First-principles data

Pb5Sn2Se7 [C2/m], I_Se (site 4 of 4), 1/14 substitution; HSE06 (remark: doubtful); substitution energy: 0.72 eV
ordered Ba0.5Sr0.5Al2 [F-43m], Ca_Sr, 1/4 substitution; SG4; substitution energy: -0.04 eV
MgPd14Sb [P4/mmm], In substituting for Pd (site 1 of 5), 1 in 28; PBEsol (remark: doubtful); substitution energy: -1.77 eV
Ba3Zn4Ga2 [C2/m], Al_Zn (next to 2 Ga and 1 Zn), 1/12 substitution; PET-MAD-S 1.6 (machine-learned potential); substitution energy: 0.08 eV
Y3Pt2Au3 [P31m], Lu_Y, 1/9 substitution; rMS-RPBEl (remark: doubtful: it includes the strain energy of another functional's geometry); substitution energy: 0.06 eV
KAuBr6 [P-1], Ba_K, 1/4 substitution; vdW-DF (remark: doubtful: it includes the strain energy of another functional's geometry); substitution energy: -2.73 eV
L10 AuCu [P4/mmm], W_Cu, 1/16 substitution; HSE06; substitution energy: 3.00 eV
YCo3O6 [C2/m], Mn_Co (site 1 of 2), 1/9 substitution; r2SCAN+rVV10 (remark: doubtful: the cell isn't fully relaxed); substitution energy: -0.02 eV
MgZn2-type KAg2, Hf_K, 1/12 substitution; WC (remark: doubtful: it includes the strain energy of another functional's geometry); substitution energy: 1.74 eV
Sr2AuCu [P2_1/m], Na_Sr (next to 3 Au and 4 Cu), 1/16 substitution; BEEF-vdW (remark: doubtful: it includes the strain energy of another functional's geometry); substitution energy: 0.71 eV
MgLa2Zn3In4 [C222], Cd_In (site 2 of 3), 1/12 substitution; r2SCAN+rVV10+SOC; substitution energy: 0.31 eV
MgPb2SnSe4 [P-1], Br_Se (next to 1 Mg, 3 Pb and 2 Sn), 1/16 substitution; HSE06 (remark: doubtful: it includes the strain energy of another functional's geometry); substitution energy: 0.49 eV
CdTe, Sn_Cd, 1/16 substitution; PBEsol; substitution energy: 1.15 eV
stannite-type Cu2ZnSnS4, Ge_Zn, 1/4 substitution; HSE06; substitution energy: 2.56 eV
Mg3Cd3Se5Te [P3m1], As_Se (site 5 of 5), 1/20 substitution; HSE06 (remark: doubtful: it includes the strain energy of another functional's geometry); substitution energy: 3.06 eV
PdNiF6 [R-3], Pt_Ni, 1/4 substitution; r2SCAN (remark: doubtful); substitution energy: 3.02 eV
Zr5Al2Sb [Fmmm], Pb_Sb, 1/4 substitution; PBEsol; substitution energy: 1.41 eV
HfTa5C6 [C2/m], Mn substituting for Ta (site 3 of 3), 1 in 15; HSE06; substitution energy: 2.75 eV
Mg2Ir5CuB2 [P4/mbm], Pt_Ir (4-fold site), 1/20 substitution; LDA (remark: doubtful: it includes the strain energy of another functional's geometry); substitution energy: -0.15 eV
ordered Cd0.5Zn0.5O [P-4m2], Al_Zn, 1/8 substitution; r2SCAN; substitution energy: -3.84 eV
B-type Sc2O3, vanadium-for-scandium substitution (site 3 of 3), 1/12 substitution; r2SCAN; substitution energy: 3.02 eV
Y5Co2Pt [Fmmm], Fe_Co, 1/8 substitution; optB88-vdW (remark: doubtful: it includes the strain energy of another functional's geometry); substitution energy: 0.47 eV
Cu2ZnO4 [I41/amd], Ga substituting for Zn, 1 in 4; SevenNet-0 (machine-learned potential) (remark: not the ground state); substitution energy: -1.53 eV
U3Cu4Ge4 [C2/m], Pb_Ge (6-fold site), 1/12 substitution; PET-OMat-S (machine-learned potential); substitution energy: 1.26 eV